Calculated properties

phosphorus solute at the Σ5 (310)[001] coincidence-site-lattice symmetric tilt boundary in bcc tungsten (solute coverage of one atom per 0.79 nm²) was studied in DFT-r2SCAN (remark: not checked against measurements), where its surface segregation energy from a substitutional site in bulk W, solute at its most stable site on either fracture surface (negative if bound) equals -4.72 eV.

Within DFT-r2SCAN, zinc segregated at the W(001)∥TiN(001) coincidence interface (one solute per 0.80 nm² of interface, lattice-matched at 8:9 surface cells with a 45° twist, mismatch strain of -0.2% and -0.2% taken up by TiN) (remark: not checked against measurements; an idealized interface, with no sites tried inside the TiN) is found to have a free-surface segregation energy of a solute from a substitutional site in bulk W to the TiN fracture surface (negative if bound) of 0.15 eV.